Relaxed structures from a DFT study of a Si vacancy near the interface of SiO2 on the polar faces of 4H-SiC (model 3)

They can include metastable forms and reference structures, such as a clean host or a free molecule. Learned potentials proposed many of the starting structures, and made any amorphous part.

A periodic cell (C91H8O62Si118, charge -4), relaxed in r2SCAN:
279
Lattice="11.0972 0 0 -0.4268 11.089 0 -0.2774 0.1456 26.3739" pbc="T T T"
C 4.115 4.506 0.597
C 3.262 7.495 0.569
C 0.026 0.063 0.735
C 8.021 0.799 0.659
C 5.017 1.537 0.686
C 1.948 2.197 0.738
C 10.12 3.023 0.716
C 7.125 3.774 0.669
C 1.144 5.233 0.729
C 6.302 6.72 0.746
C 5.498 9.653 0.66
C 9.288 5.978 0.779
C 0.323 8.185 0.778
C 8.5 8.994 0.81
C 2.405 10.422 0.824
Si 3.704 2.763 1.236
Si 9.761 1.277 1.276
Si 6.726 2.035 1.314
Si 0.717 3.51 1.335
Si 8.842 4.253 1.324
Si 5.84 4.995 1.307
Si 2.855 5.75 1.264
Si 8.02 7.214 1.341
Si 5.001 7.951 1.297
Si 4.18 10.895 1.281
Si -0.113 6.467 1.367
Si 2.021 8.669 1.371
Si 10.22 9.457 1.407
Si 7.162 10.196 1.366
Si 1.616 0.558 1.613
C 9.723 1.289 3.187
C 6.72 2.034 3.187
C 3.714 2.774 3.151
C 0.74 3.511 3.217
C 8.848 4.25 3.203
C 5.851 4.992 3.182
C 2.876 5.744 3.164
C -0.104 6.472 3.239
C 8.011 7.228 3.214
C 5.002 7.953 3.182
C 2.031 8.679 3.245
C 7.158 10.176 3.226
C 4.16 10.901 3.182
C 10.171 9.439 3.27
C 1.607 0.557 3.394
Si 6.291 0.312 3.848
Si 8.432 2.523 3.838
Si 5.43 3.267 3.824
Si 2.452 4.014 3.832
Si 7.57 5.487 3.839
Si 4.577 6.228 3.831
Si 6.719 8.444 3.846
Si 3.339 1.062 3.89
Si 0.306 1.807 3.911
Si 10.56 4.749 3.864
Si 1.604 6.959 3.875
Si 9.721 7.71 3.883
Si 3.735 9.183 3.859
Si 0.762 9.902 3.948
Si 8.874 10.665 3.873
C 6.297 0.308 5.726
C 8.436 2.525 5.722
C 5.438 3.271 5.708
C 2.46 4.015 5.721
C 10.573 4.754 5.744
C 7.576 5.491 5.718
C 4.583 6.23 5.712
C 6.722 8.443 5.722
C 3.737 9.189 5.739
C 8.869 10.663 5.749
C 3.326 1.061 5.762
C 0.32 1.804 5.777
C 1.61 6.968 5.754
C 9.72 7.712 5.76
C 0.759 9.921 5.807
Si 1.61 0.572 6.43
Si 9.713 1.298 6.396
Si 6.72 2.037 6.358
Si 3.737 2.789 6.39
Si 0.759 3.528 6.406
Si 8.862 4.259 6.364
Si 5.862 4.999 6.359
Si 2.885 5.735 6.392
Si -0.095 6.48 6.403
Si 8.006 7.216 6.375
Si 5.013 7.951 6.372
Si 2.038 8.691 6.423
Si 10.143 9.434 6.428
Si 7.155 10.163 6.373
Si 4.166 10.909 6.397
C 6.715 2.034 8.215
C 8.867 4.266 8.22
C 5.857 5.001 8.222
C 8.011 7.221 8.239
C 5.01 7.949 8.229
C 7.155 10.156 8.235
C 1.603 0.579 8.304
C 9.715 1.292 8.251
C 3.726 2.788 8.251
C 0.76 3.527 8.275
C 2.879 5.741 8.26
C -0.092 6.491 8.272
C 2.029 8.702 8.288
C 10.144 9.442 8.301
C 4.154 10.906 8.257
Si 7.152 3.769 8.843
Si 8.001 0.797 8.866
Si 4.996 1.551 8.901
Si 10.139 3.02 8.893
Si 4.146 4.501 8.922
Si 1.178 5.25 8.948
Si 9.296 5.995 8.891
Si 6.302 6.729 8.874
Si 3.307 7.467 8.927
Si 8.439 8.935 8.932
Si 5.441 9.671 8.891
Si 10.995 0.082 8.968
Si 2.04 2.304 8.978
Si 0.329 8.213 8.963
Si 2.45 10.43 8.962
C 7.988 0.779 10.711
C 4.984 1.553 10.749
C 10.133 3.01 10.734
C 7.156 3.771 10.685
C 6.314 6.733 10.731
C 5.44 9.665 10.737
C 4.14 4.502 10.783
C 1.167 5.255 10.816
C 9.31 6 10.756
C 3.3 7.473 10.782
C 8.453 8.926 10.824
C 2.433 10.447 10.842
C -0.108 0.097 10.867
C 2.044 2.32 10.867
C 0.332 8.228 10.859
Si 6.702 2.034 11.286
Si 8.874 4.258 11.325
Si 5.86 5 11.312
Si 9.641 1.318 11.43
Si 8.017 7.175 11.439
Si 5.013 7.947 11.395
Si 7.135 10.154 11.393
Si 0.733 3.533 11.519
Si 2.869 5.734 11.517
Si -0.084 6.487 11.475
Si 2.058 8.721 11.506
Si 10.151 9.462 11.526
Si 4.162 10.919 11.462
Si 1.616 0.629 11.559
Si 3.755 2.796 11.594
C 6.716 2.018 13.077
C 8.867 4.293 13.138
C 5.856 5.01 13.109
C 4.253 10.82 13.242
C 9.508 1.294 13.318
C 0.542 3.484 13.289
C 2.896 5.864 13.307
C 5.049 7.893 13.256
C 7.144 10.125 13.256
C 3.917 2.772 13.439
C -0.076 6.505 13.37
C 8.028 7.138 13.353
C 2.064 8.768 13.418
C 1.506 0.725 13.46
C 10.162 9.49 13.469
Si 6.264 0.351 13.745
Si 8.246 2.679 13.836
Si 4.579 6.148 13.8
Si 6.731 8.377 13.815
Si 0.066 1.864 13.858
Si 5.617 3.31 13.861
Si 10.539 4.746 13.863
Si 7.509 5.288 13.872
Si 3.861 9.21 13.918
Si 1.679 6.984 13.969
Si 9.724 7.704 13.992
Si 8.757 10.67 13.97
Si 0.83 10.044 14.058
Si 2.803 1.833 14.441
C 7.139 3.744 15.102
O 6.443 0.577 15.38
O 4.862 5.973 15.44
O 10.824 1.761 15.489
O 10.257 4.823 15.532
H 9.697 7.673 15.48
O 6.712 8.274 15.457
O 3.37 0.767 15.623
O 4.2 9.112 15.596
O 8.448 10.645 15.627
O 2.043 2.831 15.652
O 1.725 7.137 15.657
O 1.021 10.058 15.729
H 7.14 3.721 16.187
Si 7.094 11.079 16.406
Si 5.532 8.739 16.455
Si 0.814 2.28 16.55
Si 1.938 11.081 16.604
Si 4.724 6.049 17.012
Si 10.585 4.773 17.085
Si 1.869 6.687 17.176
O 6.276 9.947 17.271
O 1.363 1.019 17.418
O 7.914 1.157 17.467
O 0.02 3.307 17.538
O 3.206 5.849 17.487
O 5.235 7.521 17.505
O 0.657 5.745 17.583
O 5.518 4.86 17.787
O 2.788 10.44 17.832
O 9.384 5.384 18.038
O 1.827 7.803 18.381
Si 7.594 1.633 18.935
O 7.014 3.139 19.025
Si 5.713 4.087 19.171
Si 9.672 6.192 19.417
O 10.528 7.588 19.443
Si 2.593 10.482 19.416
O 4.459 3.156 19.635
O 6.539 0.641 19.698
Si 0.941 8.16 19.68
O 8.981 1.605 19.79
O 1.176 9.772 19.849
O 8.214 6.598 19.994
O 3.842 9.588 19.976
O 3.069 0.896 20.064
O 5.978 5.188 20.338
O 10.458 5.132 20.391
O 5.94 7.854 20.512
Si 3.849 2.143 20.747
Si 6.803 6.509 20.756
Si 4.815 8.892 21.047
O 1.408 7.573 21.143
Si 6.283 0.566 21.3
Si 9.036 1.681 21.388
O 5.025 1.505 21.673
O 2.924 2.998 21.764
Si 10.369 4.462 21.845
O 5.608 10.124 21.774
O 9.399 3.172 21.862
O 10.121 0.655 22.001
O 7.598 1.214 21.997
O 2.8 5.646 22.099
O 3.876 8.044 22.051
O 7.137 6.345 22.344
Si 2.499 7.232 22.282
O 0.7 4.081 22.477
Si 2.305 4.204 22.636
O 9.677 5.539 22.814
O 8.73 9.639 23.248
Si 8.269 5.984 23.424
Si 9.49 11.061 23.444
O 2.026 7.586 23.832
O -0.139 11.024 24.11
O 2.72 4.158 24.216
O 8.661 7.284 24.281
Si 8.047 8.743 24.415
O 9.014 0.838 24.453
O 7.772 4.908 24.493
O 6.442 8.621 24.506
O 5.283 4.145 24.596
O 7.131 2.436 24.653
O 4.068 6.401 24.74
O 3.957 9.111 24.662
O 5.954 11.105 24.65
Si 3.164 7.731 25.045
Si 3.918 4.821 25.118
Si 7.58 0.999 25.192
Si 6.755 3.882 25.204
Si 5.376 9.678 25.191
Si 0.809 0.4 25.565
O 1.345 1.975 25.683
O 8.532 9.441 25.776
O 1.737 10.559 25.767
H 4.745 1.668 25.962
H 9.877 3.193 25.992
H 0.809 5.373 26.004
H 6.047 6.86 26.026
H 9.05 6.135 26.065
H 0.043 8.343 26.055

A periodic cell (C91H8O62Si118, charge -3, net moment 1 μB), relaxed in r2SCAN:
279
Lattice="11.0972 0 0 -0.4268 11.089 0 -0.2774 0.1456 26.3739" pbc="T T T"
C 4.118 4.5 0.588
C 3.27 7.489 0.568
C 0.036 0.057 0.736
C 8.03 0.794 0.659
C 5.028 1.531 0.686
C 1.956 2.189 0.739
C 10.128 3.018 0.715
C 7.133 3.769 0.664
C 1.152 5.226 0.729
C 6.311 6.714 0.743
C 5.507 9.65 0.662
C 9.297 5.973 0.775
C 0.332 8.179 0.777
C 8.509 8.986 0.806
C 2.414 10.415 0.827
Si 3.714 2.757 1.23
Si 9.771 1.27 1.271
Si 6.736 2.033 1.305
Si 0.725 3.503 1.33
Si 8.848 4.249 1.314
Si 5.847 4.987 1.296
Si 2.863 5.744 1.257
Si 8.028 7.208 1.336
Si 5.01 7.945 1.29
Si 4.188 10.89 1.277
Si -0.106 6.462 1.36
Si 2.029 8.662 1.365
Si 10.228 9.45 1.401
Si 7.173 10.189 1.361
Si 1.624 0.549 1.611
C 9.731 1.282 3.187
C 6.728 2.027 3.186
C 3.723 2.766 3.151
C 0.748 3.504 3.215
C 8.856 4.243 3.2
C 5.859 4.986 3.178
C 2.885 5.736 3.162
C -0.096 6.465 3.236
C 8.018 7.222 3.214
C 5.01 7.947 3.18
C 2.04 8.672 3.245
C 7.167 10.169 3.225
C 4.17 10.894 3.184
C 10.178 9.431 3.269
C 1.616 0.549 3.395
Si 6.303 0.304 3.848
Si 8.441 2.516 3.836
Si 5.438 3.262 3.819
Si 2.46 4.007 3.828
Si 7.578 5.481 3.835
Si 4.585 6.221 3.829
Si 6.726 8.438 3.845
Si 3.345 1.054 3.885
Si 0.314 1.799 3.907
Si 10.568 4.742 3.86
Si 1.612 6.95 3.87
Si 9.728 7.702 3.879
Si 3.744 9.174 3.858
Si 0.769 9.893 3.944
Si 8.881 10.658 3.873
C 6.305 0.301 5.73
C 8.442 2.518 5.722
C 5.446 3.262 5.707
C 2.467 4.007 5.72
C 10.578 4.746 5.742
C 7.582 5.483 5.718
C 4.591 6.224 5.714
C 6.728 8.436 5.726
C 3.744 9.18 5.741
C 3.333 1.052 5.761
C 0.326 1.794 5.775
C 1.616 6.958 5.751
C 9.725 7.702 5.758
C 0.764 9.91 5.805
C 8.873 10.653 5.753
Si 1.616 0.561 6.42
Si 9.719 1.291 6.392
Si 6.729 2.03 6.357
Si 3.745 2.781 6.381
Si 0.764 3.521 6.398
Si 8.869 4.251 6.363
Si 5.871 4.992 6.355
Si 2.892 5.728 6.386
Si -0.089 6.471 6.4
Si 8.013 7.207 6.374
Si 5.022 7.944 6.375
Si 2.043 8.678 6.416
Si 10.149 9.422 6.423
Si 7.161 10.156 6.379
Si 4.174 10.9 6.391
C 9.725 1.286 8.249
C 6.73 2.026 8.222
C 3.74 2.779 8.245
C 8.879 4.257 8.225
C 5.872 4.994 8.223
C 8.021 7.211 8.242
C 5.023 7.946 8.242
C 1.613 0.563 8.296
C 0.77 3.519 8.267
C 2.891 5.734 8.255
C -0.082 6.481 8.271
C 2.038 8.687 8.283
C 10.152 9.427 8.299
C 7.163 10.15 8.251
C 4.167 10.898 8.256
Si 7.166 3.762 8.848
Si 8.02 0.792 8.877
Si 5.011 1.542 8.886
Si 10.154 3.011 8.895
Si 4.16 4.498 8.906
Si 1.19 5.242 8.942
Si 9.308 5.985 8.894
Si 6.314 6.721 8.877
Si 3.316 7.457 8.926
Si 8.45 8.924 8.933
Si 5.449 9.669 8.901
Si 2.462 10.409 8.941
Si 10.998 0.068 8.951
Si 2.046 2.294 8.952
Si 0.339 8.2 8.963
C 8.019 0.78 10.734
C 5.006 1.541 10.747
C 10.159 3.002 10.74
C 7.173 3.764 10.696
C 6.325 6.727 10.74
C -0.106 0.075 10.844
C 2.057 2.297 10.837
C 4.159 4.502 10.77
C 1.188 5.246 10.809
C 9.324 5.99 10.76
C 3.315 7.462 10.785
C 8.46 8.915 10.829
C 5.448 9.67 10.773
C 2.457 10.414 10.823
C 0.344 8.214 10.865
Si 6.731 2.03 11.295
Si 8.901 4.248 11.334
Si 5.878 4.994 11.321
Si 8.032 7.163 11.447
Si 5.023 7.933 11.402
Si 7.161 10.154 11.401
Si 4.167 10.911 11.428
Si 1.613 0.58 11.477
Si 9.686 1.318 11.461
Si 3.766 2.803 11.505
Si 0.763 3.527 11.517
Si 2.885 5.724 11.515
Si -0.068 6.468 11.483
Si 2.066 8.689 11.519
Si 10.159 9.445 11.526
C 6.748 2.004 13.097
C 8.907 4.277 13.145
C 5.873 5.011 13.126
C 1.598 0.596 13.341
C 0.633 3.493 13.292
C 2.928 5.829 13.303
C 5.061 7.913 13.261
C 7.148 10.13 13.265
C 4.173 10.899 13.319
C 9.626 1.301 13.372
C 3.974 2.674 13.381
C -0.058 6.481 13.371
C 8.039 7.127 13.359
C 2.073 8.716 13.458
C 10.154 9.464 13.466
Si 6.317 0.35 13.775
Si 4.59 6.146 13.827
Si 6.753 8.371 13.836
Si 0.271 1.867 13.902
Si 8.314 2.669 13.862
Si 5.669 3.325 13.887
Si 10.586 4.724 13.91
Si 7.548 5.276 13.882
Si 3.308 1.075 13.982
Si 1.686 6.909 14.017
Si 9.74 7.675 14.006
Si 3.851 9.156 13.969
Si 8.79 10.682 13.996
Si 0.808 9.989 14.059
C 7.176 3.737 15.112
O 6.435 0.556 15.4
O 0.056 1.778 15.505
O 10.227 4.86 15.538
O 4.84 5.99 15.458
H 9.711 7.665 15.488
O 6.725 8.275 15.467
O 3.252 0.904 15.615
O 4.226 9.124 15.61
O 8.453 10.663 15.638
O 1.685 7.016 15.691
O 0.972 10.151 15.715
H 7.181 3.731 16.197
O 1.801 3.638 16.444
Si 7.104 11.085 16.441
Si 5.554 8.728 16.488
Si 2.244 0.135 16.629
Si 0.787 2.522 16.777
Si 4.704 6.042 17.044
Si 10.486 4.745 17.127
Si 1.808 6.56 17.232
O 6.295 9.942 17.289
O 1.344 1.147 17.523
O 7.903 1.183 17.462
O 5.25 7.514 17.515
O 10.596 3.206 17.618
O 3.214 5.871 17.573
O 0.569 5.686 17.714
O 5.541 4.858 17.769
O 2.729 10.514 17.781
O 9.276 5.522 17.978
O 1.763 7.775 18.356
Si 7.613 1.667 18.94
O 7.046 3.174 19.032
Si 5.725 4.1 19.166
Si 9.616 6.261 19.378
Si 2.58 10.511 19.376
O 10.476 7.655 19.45
O 4.478 3.161 19.617
O 6.541 0.681 19.689
Si 0.908 8.174 19.66
O 8.995 1.587 19.789
O 1.181 9.781 19.825
O 3.846 9.609 19.894
O 8.176 6.671 20.006
O 3.079 0.906 20.068
O 5.964 5.209 20.33
O 10.381 5.166 20.34
O 5.888 7.869 20.518
Si 3.854 2.164 20.731
Si 6.771 6.538 20.757
Si 4.779 8.935 21.015
O 1.365 7.58 21.135
Si 6.282 0.6 21.29
Si 9.049 1.685 21.383
O 5.033 1.548 21.672
O 2.927 3.032 21.741
O 5.577 10.159 21.75
O 9.421 3.175 21.848
Si 10.351 4.493 21.791
O 10.133 0.66 22.005
O 7.608 1.218 21.998
O 3.815 8.134 22.036
O 2.83 5.689 22.088
Si 2.474 7.267 22.259
O 0.702 4.155 22.413
O 7.103 6.366 22.351
Si 2.305 4.246 22.594
O 9.652 5.542 22.79
O 8.736 9.64 23.249
Si 8.253 5.99 23.406
Si 9.5 11.059 23.438
O 2.022 7.588 23.834
O -0.129 11.014 24.112
O 2.705 4.183 24.189
O 8.66 7.277 24.284
Si 8.056 8.739 24.409
O 9.034 0.829 24.467
O 7.757 4.923 24.491
O 6.45 8.623 24.514
O 5.275 4.121 24.6
O 7.152 2.437 24.654
O 4.083 6.402 24.745
O 3.961 9.112 24.672
O 5.96 11.109 24.658
Si 3.167 7.728 25.028
Si 3.911 4.818 25.093
Si 7.594 0.997 25.185
Si 6.756 3.881 25.189
Si 5.383 9.679 25.184
Si 0.819 0.395 25.558
O 1.359 1.97 25.689
O 8.546 9.43 25.778
O 1.747 10.555 25.774
H 4.758 1.66 25.961
H 9.885 3.186 25.991
H 0.82 5.365 26.005
H 6.055 6.856 26.023
H 9.053 6.133 26.061
H 0.053 8.337 26.053

A periodic cell (C91H8O62Si118, charge -3, net moment 1 μB), relaxed in r2SCAN:
279
Lattice="11.0972 0 0 -0.4268 11.089 0 -0.2774 0.1456 26.3739" pbc="T T T"
C 4.119 4.505 0.598
C 3.265 7.495 0.572
C 0.029 0.064 0.735
C 8.025 0.8 0.66
C 5.022 1.538 0.686
C 1.951 2.196 0.739
C 10.123 3.025 0.716
C 7.131 3.775 0.668
C 1.147 5.232 0.731
C 6.306 6.72 0.744
C 5.501 9.655 0.661
C 9.292 5.98 0.778
C 0.326 8.185 0.777
C 8.504 8.994 0.807
C 2.408 10.421 0.826
Si 3.708 2.762 1.235
Si 9.765 1.277 1.273
Si 6.73 2.039 1.309
Si 0.719 3.51 1.333
Si 8.845 4.256 1.321
Si 5.845 4.994 1.303
Si 2.858 5.75 1.262
Si 8.024 7.215 1.339
Si 5.005 7.951 1.294
Si 4.181 10.897 1.278
Si -0.111 6.469 1.365
Si 2.021 8.67 1.369
Si 10.222 9.457 1.404
Si 7.167 10.195 1.364
Si 1.618 0.556 1.613
C 9.723 1.29 3.186
C 6.72 2.035 3.186
C 3.714 2.774 3.152
C 0.74 3.512 3.216
C 8.849 4.251 3.203
C 5.852 4.993 3.18
C 2.877 5.744 3.163
C -0.103 6.473 3.239
C 8.011 7.23 3.213
C 5.001 7.954 3.18
C 2.032 8.68 3.246
C 7.158 10.177 3.224
C 4.161 10.902 3.182
C 10.171 9.439 3.269
C 1.607 0.557 3.395
Si 6.293 0.311 3.849
Si 8.433 2.523 3.839
Si 5.428 3.27 3.822
Si 2.451 4.015 3.832
Si 7.57 5.489 3.838
Si 4.575 6.228 3.831
Si 6.717 8.445 3.845
Si 3.335 1.062 3.889
Si 0.305 1.807 3.91
Si 10.56 4.75 3.865
Si 1.604 6.959 3.875
Si 9.72 7.71 3.882
Si 3.735 9.183 3.861
Si 0.76 9.902 3.948
Si 8.873 10.666 3.873
C 6.292 0.309 5.727
C 8.431 2.526 5.721
C 5.433 3.271 5.707
C 2.455 4.016 5.721
C 10.568 4.755 5.744
C 7.57 5.492 5.718
C 4.578 6.231 5.712
C 6.716 8.443 5.721
C 3.732 9.19 5.74
C 8.863 10.663 5.749
C 3.321 1.062 5.761
C 0.315 1.804 5.776
C 1.606 6.969 5.754
C 9.715 7.712 5.76
C 0.753 9.921 5.807
Si 1.604 0.572 6.426
Si 9.708 1.299 6.394
Si 6.715 2.038 6.356
Si 3.732 2.79 6.386
Si 0.753 3.529 6.404
Si 8.857 4.26 6.363
Si 5.857 5 6.357
Si 2.88 5.737 6.391
Si -0.1 6.481 6.402
Si 8.001 7.217 6.374
Si 5.009 7.952 6.372
Si 2.033 8.691 6.423
Si 10.138 9.434 6.427
Si 7.15 10.164 6.373
Si 4.161 10.91 6.396
C 9.711 1.294 8.25
C 6.712 2.037 8.214
C 3.722 2.789 8.248
C 8.863 4.269 8.22
C 5.854 5.002 8.222
C 8.007 7.222 8.239
C 5.007 7.951 8.232
C 7.15 10.157 8.236
C 1.599 0.579 8.301
C 0.756 3.529 8.273
C 2.876 5.742 8.26
C -0.095 6.492 8.272
C 2.026 8.704 8.289
C 10.14 9.442 8.301
C 4.151 10.909 8.257
Si 7.149 3.772 8.841
Si 7.997 0.799 8.864
Si 4.994 1.553 8.891
Si 10.136 3.022 8.89
Si 4.143 4.504 8.916
Si 1.174 5.252 8.946
Si 9.293 5.997 8.89
Si 6.298 6.731 8.874
Si 3.303 7.467 8.926
Si 8.435 8.937 8.93
Si 5.436 9.674 8.89
Si 10.99 0.082 8.965
Si 2.033 2.303 8.969
Si 0.325 8.214 8.963
Si 2.446 10.431 8.958
C 7.983 0.784 10.712
C 4.984 1.556 10.743
C 10.131 3.012 10.732
C 7.154 3.776 10.685
C 6.309 6.736 10.733
C 5.434 9.671 10.741
C 4.138 4.503 10.783
C 1.167 5.255 10.816
C 9.309 6.004 10.756
C 3.297 7.473 10.784
C 8.447 8.929 10.824
C 2.432 10.448 10.84
C -0.113 0.097 10.865
C 2.04 2.317 10.861
C 0.329 8.23 10.86
Si 6.703 2.041 11.282
Si 8.875 4.262 11.322
Si 5.86 5.003 11.312
Si 9.638 1.32 11.427
Si 8.014 7.178 11.439
Si 5.008 7.95 11.394
Si 7.131 10.158 11.392
Si 3.753 2.792 11.546
Si 0.73 3.534 11.514
Si 2.868 5.734 11.517
Si -0.085 6.488 11.476
Si 2.054 8.721 11.505
Si 10.146 9.463 11.525
Si 4.159 10.926 11.452
Si 1.609 0.624 11.553
C 6.713 2.029 13.077
C 8.872 4.297 13.136
C 5.853 5.019 13.114
C 4.239 10.864 13.247
C 9.505 1.297 13.316
C 0.552 3.48 13.287
C 2.904 5.845 13.313
C 5.042 7.914 13.255
C 7.135 10.133 13.256
C 3.937 2.73 13.437
C -0.073 6.504 13.372
C 8.024 7.143 13.354
C 2.064 8.766 13.418
C 1.5 0.71 13.455
C 10.153 9.488 13.467
Si 6.27 0.365 13.752
Si 8.255 2.685 13.835
Si 4.582 6.165 13.808
Si 6.728 8.385 13.82
Si 0.064 1.862 13.857
Si 5.649 3.33 13.88
Si 10.546 4.745 13.866
Si 7.517 5.297 13.871
Si 3.852 9.227 13.927
Si 1.684 6.977 13.975
Si 9.723 7.702 13.996
Si 8.752 10.673 13.973
Si 0.816 10.03 14.06
Si 2.792 1.771 14.45
C 7.153 3.752 15.106
O 6.447 0.595 15.382
O 4.871 5.98 15.442
O 10.828 1.76 15.485
O 10.258 4.813 15.53
H 9.693 7.672 15.482
O 6.706 8.281 15.459
O 3.368 0.72 15.622
O 2.059 2.798 15.632
O 4.199 9.127 15.594
O 8.443 10.651 15.625
O 1.735 7.139 15.656
O 1.003 10.044 15.73
H 7.159 3.733 16.191
Si 7.094 11.091 16.413
Si 0.823 2.27 16.546
Si 5.528 8.748 16.461
Si 1.927 11.051 16.616
Si 4.727 6.054 17.018
Si 10.59 4.769 17.085
Si 1.871 6.689 17.179
O 6.27 9.959 17.269
O 1.365 1.009 17.413
O 7.92 1.166 17.47
O 0.045 3.307 17.529
O 3.206 5.845 17.479
O 5.226 7.531 17.505
O 0.656 5.749 17.571
O 5.522 4.866 17.79
O 2.78 10.419 17.839
O 9.388 5.369 18.038
O 1.827 7.8 18.385
Si 7.597 1.638 18.942
O 7.009 3.141 19.024
Si 5.708 4.087 19.175
Si 9.67 6.179 19.42
O 10.528 7.575 19.443
Si 2.59 10.472 19.428
O 4.453 3.154 19.629
O 6.549 0.636 19.699
Si 0.938 8.153 19.685
O 8.985 1.619 19.795
O 1.171 9.765 19.855
O 8.209 6.584 19.988
O 3.839 9.578 19.983
O 3.07 0.891 20.061
O 5.968 5.186 20.344
O 10.456 5.12 20.392
O 5.942 7.85 20.517
Si 3.85 2.138 20.744
Si 6.803 6.503 20.759
O 1.409 7.565 21.146
Si 4.816 8.886 21.055
Si 6.287 0.562 21.301
Si 9.037 1.687 21.394
O 5.029 1.502 21.666
O 2.928 2.992 21.767
O 5.608 10.121 21.777
O 9.393 3.176 21.88
Si 10.372 4.458 21.851
O 10.126 0.661 22.002
O 7.601 1.208 22.001
O 2.801 5.641 22.106
O 3.879 8.039 22.061
O 7.145 6.34 22.346
Si 2.501 7.227 22.284
O 0.702 4.071 22.482
Si 2.308 4.197 22.637
O 9.692 5.547 22.818
O 8.734 9.642 23.248
Si 8.281 5.984 23.424
Si 9.495 11.063 23.441
O 2.025 7.584 23.837
O -0.133 11.024 24.11
O 2.725 4.152 24.219
O 8.663 7.284 24.286
Si 8.051 8.744 24.411
O 9.025 0.838 24.46
O 7.788 4.907 24.496
O 6.445 8.621 24.509
O 5.292 4.152 24.599
O 7.135 2.435 24.655
O 4.071 6.402 24.747
O 3.958 9.113 24.669
O 5.959 11.107 24.654
Si 3.165 7.732 25.041
Si 3.922 4.821 25.113
Si 7.587 0.999 25.189
Si 6.765 3.885 25.198
Si 5.38 9.68 25.187
Si 0.814 0.4 25.562
O 1.353 1.975 25.688
O 8.535 9.441 25.776
O 1.741 10.559 25.772
H 4.751 1.668 25.961
H 9.879 3.195 25.992
H 0.814 5.373 26.006
H 6.049 6.861 26.024
H 9.053 6.137 26.065
H 0.046 8.343 26.054
